Calculated properties

## ScTiAs(001) surface (P4/nmm)
DFT-r2SCAN results
surface energy: 1.2 J m-2

## Hf2CoCuSn2 (P3m1), (01-13) surface, no spin
DFT-r2SCAN results
surface energy: 1.8 J m-2

## CuIn3P2Te2 (P-4m2), (001) surface
r2SCAN+rVV10 results
surface energy: 0.4 J m-2

## (H3O)I(11-23) surface (R3m)
r2SCAN+rVV10 results
surface energy: 0.2 J m-2

## Co2FeSi(331) surface (Fm-3m)
DFT-r2SCAN results
surface energy: 2.6 J m-2

## Na2HgGeSe4 (I-4), (100) surface
DFT-r2SCAN results
surface energy: 0.2 J m-2

## SiP2O7 (silicon diphosphate) (P2_1/c), (111) surface plane
r2SCAN+rVV10 results
surface energy: 1.3 J m-2

## Zr4Ir(231) surface (I4/m)
r2SCAN+rVV10 results
surface energy: 2.0 J m-2

## YMn2GeC(112) surface (Cmcm)
DFT-r2SCAN results
surface energy: 1.4 J m-2

## Mn5Co6Al (Cmmm), (001) surface
DFT-r2SCAN results
surface energy: 2.3 J m-2

## K3NaP2O6F2(0001) surface (P-3m1)
DFT-r2SCAN results
surface energy: 0.3 J m-2

## Cu2TeS (P-4m2), (102) surface
DFT-r2SCAN results
surface energy: 0.4 J m-2

## Na2BaSiS4(101) surface (I-42m)
DFT-r2SCAN results
remark: perhaps lowered by a distortion
surface energy: 0.5 J m-2

## BaSrSiO4 (P21/m), (101) surface
r2SCAN+rVV10 results
surface energy: 0.8 J m-2

## C22H4O2F8(001) surface (P-1)
r2SCAN+rVV10 results
surface energy: 0.1 J m-2

## cubic CsSnCl3 (Pm-3m), (221) surface
r2SCAN+rVV10 results
surface energy: 0.2 J m-2

## PdCdSb(111) surface (F-43m)
DFT-r2SCAN results
surface energy: 0.7 J m-2

## Zn2SeS(110) surface (P-4m2)
DFT-r2SCAN results
surface energy: 0.7 J m-2

## CaB2C2 (I4/mcm), (101) surface
r2SCAN+rVV10 results
surface energy: 1.7 J m-2

## Ni3Zn (I4/mmm), (112) surface
DFT-r2SCAN results
surface energy: 1.8 J m-2

## SiO2 (silicon(IV) oxide) (C2/m), (110) surface plane
DFT-r2SCAN results
surface energy: 1.1 J m-2
experimental value: SiO2 (phase not stated): mean surface energy 0.287 J/m²

## L12 MnNi3(100) surface
DFT-r2SCAN results
surface energy: 2.5 J m-2

## Cu2Al2TeS3(20-1) surface (C2)
DFT-r2SCAN results
surface energy: 0.5 J m-2

## Zn4MnTe4Se (I-4), (132) surface
DFT-r2SCAN results
surface energy: 0.3 J m-2